Simulation summary

When HfZrTiTe₄Se₂ [Cm] is calculated with optPBE-vdW (remark: doubtful: it includes the strain energy of another functional's geometry), the E_form is -1.0 eV atom⁻¹.
We ran r2SCAN+SOC on Sc₄InBiN₂ [P6̄m2] (remark: doubtful: it includes the strain energy of another functional's geometry) and found that its E_form is -1.3 eV atom⁻¹.
When CoAgAl₂ [I4̄m2] is calculated with SOGGA, the N(E) within ~0.4 eV of EF is 0.490 states/eV per atom.
We ran N12 on a neutral oxygen interstitial in FeAg₂CuO₄ [P2/m] (32-atom cell, from the pure elements) (remark: doubtful: it includes the strain energy of another functional's geometry) and found that its formation energy is 2.9 eV.
We ran r2SCAN on the La₅AuSn₂ (100) surface [Pbam] (12.1 Å film) and found that its mean nearest-neighbour distance is 3.133 angstrom, its distance between the top and bottom atomic planes of the slab is 11.42 angstrom and its smallest interatomic separation is 2.973 angstrom.
When the Ba₂HgO₂Br₂ (010) surface [C2/m] (4.2 Å film) is calculated with r2SCAN+D4 (remark: doubtful: it includes the strain energy of another functional's geometry), the surface formation energy is 0.4 J/m².
When a silver-for-cadmium substitution in CdZn₃Se₃Te [R3m] (1 in 4) is calculated with HSE06, the calculated maximum gap around the Fermi energy is 1.577 eV and the calculated ε(lowest unoccupied) − ε(highest occupied) is 0.000 eV.
We ran AM05 on the TiMnRhCo (110) surface [F4̄3m] (8.4 Å film) (remark: doubtful) and found that its net magnetization is 1.0 Bohr magnetons per atom.
When the Bi₃TeSe₃ (010) surface [P2₁/m] (8.1 Å film) is calculated with HSE06, the calculated electronic band gap is 0.9 eV.
We ran r2SCAN on a neutral iron-on-rhodium antisite defect in Nb₆FeRh [Pm3̄] (32-atom cell) and found that its N(E) within ~0.4 eV of EF is 0.757 states/eV per atom.
When MgScPt₆ [P4/mmm] is calculated with LDA, the N(E) within ~0.4 eV of EF is 0.732 states/eV per atom.
When the NiCu₄ (101) surface [I4/mmm] (7.4 Å film) is calculated with HSE06 (remark: doubtful: it includes the strain energy of another functional's geometry), the surface formation energy is 1.7 J/m².
We ran DD-r2SCANH on a neutral indium-on-gallium antisite defect (site 1 of 2) in InGa₂AlP₄ [I4̄] (40-atom cell) and found that its calculated maximum gap around the Fermi energy is 2.455 eV and its calculated ε(lowest unoccupied) − ε(highest occupied) is 2.455 eV.
When the YAg₂Al (110) surface [Fm3̄m] (9.5 Å film) is calculated with r2SCAN, the surface formation energy is 1.2 J/m².
When the Ba₄CaF₁₀ (101) surface [I4/m] (10.2 Å film) is calculated with LDA, the E_vac − E_CBM is 1.0 eV.
When In substituting for Ga in chalcopyrite AgGaSe2 [I-42d] (1 in 8) is calculated with HSE06, the substitutional energy is 0.2 eV.
We ran PET-OMat-S (machine-learned potential) on an antimony-for-gallium substitution in rock-salt gallium(III) nitride [Fm3̄m] (1 in 27) and found that its substitutional energy is 2.3 eV.
We ran r2SCAN+rVV10 on Ag substituting for Mo in TiWMo2Si8 [P4/mmm] (1 in 8) and found that its substitutional energy is 4.4 eV.
We ran HSE06 on the (10-10) surface of Sc2BiSe [R-3m] (5.7 Å film) and found that its calculated electronic band gap is 0.0 eV.
We ran r2SCAN on neutral hydrogen at an interstitial site in Ag₃GaAl₂ [Pmmn] (24-atom cell) and found that its N(E) within ~0.4 eV of EF is 0.212 states/eV per atom.
When Hf₃Zr₃S₂Se₁₀ [Cm] is calculated with r2SCAN+D3(BJ) (remark: doubtful), the electron band mass is 0.52 m0.
When Ni₆GaAl₅ [Cmmm] is calculated with PBEsol, the N(E) within ~0.4 eV of EF is 0.446 states/eV per atom, the VRH shear modulus G is 76.09 GPa, the E_Hill is 199.3 GPa, the Poisson's ratio νH in the Hill approximation is 0.310, the longitudinal acoustic velocity (polycrystalline average) is 6.484 km s⁻¹ and the vt (polycrystal) is 3.405 km s⁻¹.
We ran HSE06+D3 on a 2D sheet of GaTeSiAs [P3m1] (4 layers) (remark: doubtful) and found that its VBM depth below vacuum is 5.7 eV.
We ran rVV10 on TaW₂SnS₈ [Cm] and found that its E_form is -0.7 eV atom⁻¹.